r²SCAN run on MgScCrS4 (space group Imma) finished: net magnetic moment = 0.00 μB/atom
r²SCAN run on GaSn2Bi (space group I-42d) finished: formation energy = 0.04 eV/atom